1. the aqueous oxidation of the Si-Si bond of SiH(GeH3)(SiH3)-SiH3 (a cluster model of SiGe) by peracetic acid, 3 further explicit waters, etchant at 1 mol/L, one-step oxidation: LC-ωPBE-D3(BJ)/SMD//B3LYP-D4 (remark: this method missed its lab check) ΔG‡ at 25 °C (maximum rise in G from the reactants or any prior minimum) 131.2 kJ mol⁻¹, log10(k<sub>Eyring</sub>/s⁻¹) per bond at 25 °C with 1 mol/L etchant -10.2
2. (0001)-oriented β-Si<sub>3</sub>N<sub>4</sub> with surface concentrations of 6.0 × 10¹⁴ NH<sub>2</sub>/cm² and 6.0 × 10¹⁴ NH/cm², N atom (in Cl4H2NSi2; bonded to 2 H and Si; donating an H bond to N) of the adsorbed product of the step N-Si(SiCl3)Cl2* + NH3 → N-Si(SiCl3)Cl(NH2)* + HCl (earlier: Si2Cl6 binds at N-H and loses Cl as HCl; SiCl3 = trichlorosilyl), 0.67 nm⁻² coverage: r2SCAN ΔSCF on r2SCAN+rVV10 geometries (remark: not checked against measurements; the product may have lower forms) ΔE<sub>B</sub>(N 1s) relative to N bound to 3 H in NH<sub>3</sub>(g) -3.03 eV, ΔBE_initial(N 1s) vs. N bonded to 3 H in NH<sub>3</sub>(g) -0.53 eV, final-state contribution to the N 1s core-level shift relative to N bonded to 3 H in gas-phase NH<sub>3</sub> -2.50 eV
3. H–Si(100)(2×1) with one Si–H bond per dimer atom, C atom (in C11H21O2; bonded to H, O and 2 C) of reacted 2,2,6,6-tetramethyl-3,5-heptanedione (enol) (turned into C11H21O2 (with H from the slab, on Si)), 0.42 nm⁻² coverage: r2SCAN ΔSCF on r2SCAN+rVV10 geometries (remark: its lab check passed, but had no case like this; other products may be lower) C 1s binding energy (referenced to the vacuum level of the adsorbate-free surface, calibrated to one measured line) 290.78 eV
4. [Pb(C<sub>2</sub>H<sub>4</sub>O<sub>7</sub>P<sub>2</sub>)(H<sub>2</sub>O)]²⁻(aq), distorted pyramidal, with the ion at the apex, singlet, ligand bound by 3 phosphoryl O, protonated at alcohol O; ligand, in any protonation state: 1-hydroxyethane-1,1-diphosphonate: B3LYP-D4/C-PCM with no outer waters shortest bond length from Pb to the ligand's phosphoryl O 2.321 Å, longest bond length from Pb to the ligand's phosphoryl O 2.564 Å, Pb–O(H2O) bond length 2.632 Å
5. Mg in place of Zn at the 180° domain wall on (21-30) in wurtzite ZnO, an IDB* with a kink every 2½ cells, whose step moves those kinks, charge 0, one defect per 89 Å² of wall: LDA on r2SCAN+rVV10 geometries (remark: not checked against measurements) barrier to the wall stepping through the defect in the more favourable direction 0.523 eV, domain-wall step barrier through the defect, harder direction 0.524 eV, overall migration barrier of the domain wall past the defect in the easier direction 0.537 eV, overall barrier to wall passage through the defect, higher-barrier direction 0.538 eV, clean-wall barrier for an equal wall area 0.524 eV
6. gas-phase reaction BCl2(SMe) → BCl2 + SMe: a collision-limit estimate on r2SCAN-D4//PBE0-D3(BJ) (remark: not checked against measurements) upper bound on log10(k∞/s⁻¹) at 200 °C -26.6, upper bound on log10(k∞/s⁻¹) at 300 °C -18.7, upper bound on log10(k∞/s⁻¹) at 400 °C -13.2
7. isolated neutral Ag–Sn diatomic system, lowest-energy state found, classical scattering from the repulsive branch, Sn incident on Ag at rest, as a function of laboratory energy: scalar-relativistic r2SCAN (remark: not checked against measurements) elastic stopping cross section at 210 eV 562 eV Å², elastic stopping cross section at 630 eV 1110 eV Å², elastic stopping cross section at 2101 eV 2060 eV Å², elastic stopping cross section at 6302 eV 3380 eV Å²
8. elementary step CNH* + * → CN* + H* on TaSi<sub>2</sub>(10-12) with Si termination: optB88-vdW//rev-vdW-DF2 (remark: not checked against measurements; the surface itself rearranges) reaction energy E<sub>rxn</sub>, non-interacting separate adsorbates 0.22 eV